Compound	Symmetry	Case	Functional	Remark	Result
F⁻ + Sn(OH)₂⁺ ion-pair channel of gas-phase SnF(OH)₂ under electron impact	-	-	ωB97M-V//ωB97X-D3(BJ)	not checked against measurements	E_th (thermochemical, 0 K) 9.01 eV
vapor-phase ligand metathesis of WOF₄ with BH₃ giving WH(O)F₃ and BH₂F	-	-	ωB97M-V//ωB97X-D3(BJ)	not checked against measurements	relative enthalpy ΔH of the singlet TS in step 2 of 2 at 298 K (separated reactants as zero) -35.8 kJ mol⁻¹
OH-terminated amorphous SiO₂ (4.1 OH nm⁻²)	-	reaction O-H* + SiH2(NEt2)2 → O-SiH(NEt2)2* + H2 (SiH2(NEt2)2 = bis(diethylamino)silane), 1.45 nm² supercell	HSE06-D3(BJ)//r2SCAN+rVV10	not checked against measurements; one patch of a glass that a learned potential made; the slab has a lower form	reaction energy from the separated reactants to the adsorbed products -2.04 eV; E(separated products) − E(separated reactants) -1.96 eV; gaseous product desorption energy 0.08 eV
amorphous Al2O3 with 7.2 OH per nm²	-	reaction [C4H10O3Si]H* + MoCl5 → [C4H10O3Si]MoCl4* + HCl at a full inhibitor layer of butyltrihydroxysilane (bound by Si(nBu)(OH)3 + OH* → SiC4H11O3* + H2O; 3.6 per nm²), less one molecule per cell,, 1.11 nm² cell, gas at 10 Pa	transition-state theory on HSE06-D3(BJ)//r2SCAN+rVV10	not checked against measurements; one patch of a glass that a learned potential made; the reference layer relaxed to a lower form; the slab has a lower form; with estimated vibrations	log10 of the forward rate constant from the adsorbed state (s⁻¹) at 400 °C 6.0
polar Pca2₁ phase of Hf₀.₅Zr₀.₅O₂ doped with N on 3.12% of anion sites and compensated by vacancies on 1.56% of O sites	-	fully relaxed, one Hf₁₆Zr₁₆O₆₁N₂ special quasirandom structure (SQS), single-domain, x_1 along the long axis and x_3 along P, with P referenced to fluorite	DFT-LDA	not checked against measurements	stiffness coefficient C44 86 GPa; stiffness coefficient C55 92 GPa; stiffness coefficient C66 126 GPa
reaction Nb(SH)⁺(g) → Nb⁺(g) + SH(g)	-	-	ωB97M-V//ωB97X-D3(BJ)	not checked against measurements; an atom's spin-orbit lowering may be too small	reaction energy for dissociation at 0 K 3.19 eV
4H-SiC	-	As–H defect pair (As_Si–Hᵢ), 4H polytype, charge +1, spin 1/2, on the quasi-cubic site of Si, about Cs symmetry, nucleus: Si with 4 C at 1.87 to 1.89 Å, 3.04 Å from the atom with the most spin, mean of 2 alike	r2SCAN on HSE06 geometries	this charge is never the stable one; the isotropic part lacks core polarization	Fermi-contact hyperfine coupling a for silicon-29 -23.5 MHz; ²⁹Si anisotropic hyperfine parameter b (with A∥ = a + 2b) -2.34 MHz
O vacancy close to the interface of a HfO₂/SiO₂ gate stack on Si₀.₇₅Ge₀.₂₅(001) biaxially strained to match Si	-	0.3 Å into the Si0.75Ge0.25 from interface 1, the upper (001) face of Si0.75Ge0.25 against SiO2, total charge 0, reaction: Si-Si + HF → Si-F + H-Si	r2SCAN + transition-state theory with a kT/h prefactor	one path at one site in one model; not checked against measurements	log10 k_f (k_f in s⁻¹, ZPE-corrected) at 125 °C 0.3; log10 k_f (k_f in s⁻¹, ZPE-corrected) at 400 °C 5.7; log10 of the backward rate constant in s⁻¹, including ZPE correction, at 125 °C -7.6; log10 of the backward rate constant in s⁻¹, including ZPE correction, at 400 °C 1.0
gas-phase dissociation CuCp(SMe2) → Cu(SMe2) + Cp	-	-	B2GP-PLYP-D3(BJ)//ωB97X-D3(BJ)	not checked against measurements	bond dissociation energy at 0 K 3.56 eV
180° polarization domain wall on (112̄0) in wurtzite-structure Al₀.₅₈₃Mg₀.₂₀₈Ti₀.₂₀₈N	-	{11-20} inversion domain boundary, 240 sites, one random draw of the alloy disorder	r2SCAN+rVV10	-	avg. Al bond length, mid-domain 1.903 Å; avg. Mg bond length, mid-domain 2.055 Å; avg. Ti bond length, mid-domain 1.928 Å; average length of the bonds formed by Al at the domain boundary 1.898 Å; average length of the bonds formed by Mg at the domain boundary 2.061 Å; average length of the bonds formed by Ti at the domain boundary 1.926 Å
Si₃Ge (P-4m2) with a substitutional Ga concentration of 7.5×10²⁰/cm³ (2.08% of Si lattice sites)	-	ordered alloy, periodic array of neutral dopants, site beside 2 Si and 2 Ge, at the undoped r2SCAN lattice, site symmetry mm2, no spin-orbit coupling	r2SCAN meta-GGA	the same calculation in HSE06 missed its lab check; another form is close in energy, and other methods may prefer it	calculated bandgap shift upon doping, measured between the host-like band edges -0.051 eV
underdense amorphous InGaZnO₄ of density 5.24 g/cm³	-	O atom (bonded to 1 Ga and 2 Zn; 3.16 Å from the defect) at interstitial H (charge -1; as H on metal; nearest metals In at 1.9 Å, In at 2.1 Å, Ga at 3.1 Å, Ga at 3.1 Å and Zn at 3.4 Å)	r2SCAN meta-GGA	not checked against measurements; a learned potential made the glass; usually not the lowest form at this charge; without the cell's charged background, about 0.2 eV higher per unit of positive charge; with the core hole its sign may differ	initial-state O 1s core-level binding energy shift relative to the O average in the defect-free film -0.20 eV; O 1s binding energy shift in the initial-state approximation, relative to the same atom without the defect -0.05 eV
the reaction MoO(OH)Cl2* → Mo(OH)Cl2* + O* on Mo/N-terminated β-Mo2N(001)	-	-	RPBE//rev-vdW-DF2	this method puts whole depositions too far uphill	reaction energy E_rxn, non-interacting separate adsorbates 1.12 eV
hafnon (HfSiO₄)	-	vacancy–H defect pair (V_Hf–Hᵢ), charge -1, C1 symmetry, local vibrational mode: the 2nd highest of 3 found about its light atoms, mainly a stretch of Si-O, in a phonon gap	r2SCAN meta-GGA	its lab check passed, but had no case like this; further local modes may be missing	harmonic frequency 769 1/cm; ¹⁸O-labelled mode wavenumber in the harmonic approximation (label replacing the ¹⁶O of the defect) 743 1/cm; wavenumber ν̃ in the harmonic approximation (Si-30 replacing one Si-28 atom 1.71 Å away from the defect's O) 762 1/cm
amorphous GaZnO_x (Ga/Zn = 2/1)	-	O atom (neighbours Ga at 1.84 Å (which has 4 O), Zn at 1.91 Å (4 O), Zn at 1.99 Å (5 O); 2.96 Å from the defect) at an O vacancy holding one H (charge 0; as H on metal; the missing O was bonded to 3 Ga; nearest metals Ga at 1.5 Å, Ga at 2.0 Å, Ga at 2.7 Å, Zn at 2.8 Å and Zn at 3.4 Å)	r2SCAN meta-GGA	a learned potential made the glass; this form is never the stable one in HSE06	s-orbital spin population in the atom's PAW sphere 0.007 electrons; p-orbital spin population in the atom's PAW sphere 0.081 electrons
amorphous Si₂N₂O surface carrying 1.7 × 10¹⁴ NH₂, 3.4 × 10¹⁴ OH and 3.4 × 10¹⁴ NH per cm²	-	band of the symmetric N-H stretch of NH2 bonded to Si (2 modes per cell), cell area 1.2 nm²	r2SCAN+rVV10	not checked against measurements; one small patch, and a learned potential made the glass	infrared intensity per cell for polarization perpendicular to the surface 16 km/mol
T-phase (P4mm) PbTiO₃ (001) layer between two grounded V (001) contacts	-	monodomain ferroelectric of 17 cation planes with TiO₂ terminations, bcc vanadium epitaxially strained to it, atomically sharp interfaces	r2SCAN+rVV10	not checked against measurements	bulk value of the average out-of-plane cation–anion polar shift 0.41 Å
freestanding (010)-oriented ZrO₂ thin film 6 cation layers thick, cut from the ferroelectric orthorhombic Pca2_1 phase	-	polar axis along c, 2 NH₃ adsorbed on each surface per 27 Å² cell	r2SCAN+rVV10	the same calculation in HSE06 missed its lab check; sensitive to the arrangement of H; the k-mesh can miss a band edge	IP (bulk VBM, average of both sides) 5.33 eV
gas-phase DEA reaction C₂F₃ + e⁻ → C₂F₂⁻ + F	-	parent molecule: trifluorovinyl radical	B2GP-PLYP-D3(BJ)//ωB97X-D3(BJ)	not checked against measurements	E_th (thermochemical, 0 K) 2.51 eV
Al-La compound Al₂La	Fd3̄m	vacancy on the Al sublattice	RPBE + defect scattering theory	not checked against measurements	residual resistivity per atomic percent in the dilute limit 25.6 μΩ cm per at.%
gas-phase electron-impact dissociative ionization e + NiH₂ → NiH⁺ + H + 2e	-	-	B2GP-PLYP-D3(BJ)//ωB97X-D3(BJ)	not checked against measurements; a ground state's spin is unsure	E_th (thermochemical, 0 K) 10.34 eV
zinc-blende AlAs	-	substitutional Au impurity at the Al site, Δμ_i = 0 for all elements, relative to the elemental phases	HSE06 hybrid DFT	not checked against measurements	formation energy with the Fermi level at midgap 2.78 eV; most stable charge state with the Fermi level at midgap -1 e; formation energy at the VBM for charge state +1 2.81 eV; formation energy at the VBM for charge state 0 3.02 eV; formation energy at the VBM for charge state -1 3.83 eV; formation energy at the VBM for charge state -2 5.19 eV
As dangling-bond defect (two As–Ga back bonds, one As–Al) in the interfacial region of Al₂O₃ on As-terminated GaAs(001)	-	1.0 Å into the GaAs from interface 2, the lower As-terminated (001) face of GaAs against Al2O3, total charge 0, reaction: among the atoms of As• + HF, a step that breaks As-H and Al-F and forms As-H and Al-F	HISS + transition-state theory with a kT/h prefactor	one path at one site in one model; a more direct path may be much lower; the dangling bond's spin starts on another atom; an end point may not be fully relaxed; more than one step, with one saddle converged; not checked against measurements	log10 k_f (k_f in s⁻¹, ZPE-corrected) at 125 °C -11.5; log10 k_f (k_f in s⁻¹, ZPE-corrected) at 400 °C -1.3; log10 of the backward rate constant in s⁻¹, including ZPE correction, at 125 °C 3.3; log10 of the backward rate constant in s⁻¹, including ZPE correction, at 400 °C 7.4
freestanding (010)-oriented Hf₀.₅Zr₀.₅O₂ thin film 6 cation layers thick, cut from the ferroelectric orthorhombic Pca2_1 phase	-	[001] polar axis, Hf and Zr on alternating atomic planes, H₂O adsorbed on both surfaces at 4 per 27 Å² each	r2SCAN+rVV10	not checked against measurements	average metal–oxygen bond distance for surface O bonded to 4 cations 2.18 Å; average net atomic charge (Bader) of surface oxygen with 4 cation neighbors -1.35 e; average M–OH bond length for surface OH coordinated to 1 cation 2.02 Å; average Bader charge per surface OH with 1 cation neighbor -0.66 e; mean metal–ligand bond length of surface OH species attached to 2 metal centres 2.14 Å; ⟨q_Bader⟩ of μ_2-OH at the surface -0.68 e
fcc Ir Σ9 (114)[11̄0] symmetrical tilt grain boundary with C impurity	-	solute at its minimum-energy site, area per solute 1.25 nm²	r2SCAN meta-GGA	-	d_min(C-Ir) at the C solute 1.96 Å; atoms-in-molecules (AIM) charge of the C solute atom -0.59 e; volume of the Voronoi polyhedron around the C solute 10.5 Å³
Al2Ca	Fd-3m	Al vacancy	PBEsol + defect scattering theory	not checked against measurements	residual resistivity per atomic percent in the dilute limit 15.8 μΩ cm per at.%
B + V system (two neutral atoms in free space)	-	lowest state found, referenced to the free atoms	scalar-relativistic Hartree-Fock	not checked against measurements	energy relative to the separated atoms at R = 0.1 Å 8475.7 eV; energy relative to the separated atoms at R = 0.125 Å 5954.8 eV; energy relative to the separated atoms at R = 0.15 Å 4395.2 eV; energy relative to the separated atoms at R = 0.2 Å 2595.3 eV; energy relative to the separated atoms at R = 0.25 Å 1628.2 eV; energy relative to the separated atoms at R = 0.3 Å 1071.6 eV
the aqueous cleavage of the Si-Si bond of SiH2(OH)-SiF3 (a cluster model of silicon) by F⁻	-	3 further explicit waters, etchant at 1 mol/L, associative path	ωB97M-V/C-PCM//B3LYP-D4	this method missed its lab check; no saddle was found, so a constrained structure stands in for it; in ωB97M-V/SMD it lies below a neighboring minimum, so is no barrier from that side	Gibbs free energy of TS3 (Si-O bond formation) relative to the separated reactants at 25 °C -14.5 kJ mol⁻¹
amorphous InZnO_x (In/Zn = 1/5)	-	Zn atom (bonded to 3 O; 2.44 Å from the defect) at interstitial H (charge -1; as a hydroxyl; nearest metals Zn at 2.3 Å, Zn at 2.4 Å, Zn at 2.4 Å, Zn at 2.5 Å and In at 2.8 Å)	r2SCAN meta-GGA	such values missed their lab check; a learned potential made the glass; it may ionize in a larger cell; metals trap two of the electrons, and in HSE06 such forms are almost never as stable as charge +1	C_Q(⁶⁷Zn) 46.7 MHz; η (EFG) 0.24
O-covered W(110) (3.5 O atoms per nm² on the terrace)	-	etch step *WO2 + *O → WO3(g) (the W is an adatom, and takes O from the terrace), 1.13 nm² surface cell	transition-state theory on RPBE//r2SCAN+rVV10	not checked against measurements; the products lie above the transition state	log10[k(25 °C)/s⁻¹] for crossing the barrier 0.8; log10[k(250 °C)/s⁻¹] for crossing the barrier 6.2; log10[k(600 °C)/s⁻¹] for crossing the barrier 9.0
ilmenite polymorph of BiScO₃	-	fully relaxed	DFT-LDA	not checked against measurements; the ilmenite-type cell's phonons weren't tested	total energy with respect to the perovskite phase 298.2 meV per formula unit
gas-phase reaction Nb(O)Me3 → Nb(O)Me2 + Me	-	-	a collision-limit estimate on PBE0-D3(BJ)	not checked against measurements; a structure keeps a stray imaginary mode	log10(k∞,max/s⁻¹) at 200 °C -14.9; log10(k∞,max/s⁻¹) at 300 °C -9.1; log10(k∞,max/s⁻¹) at 400 °C -5.1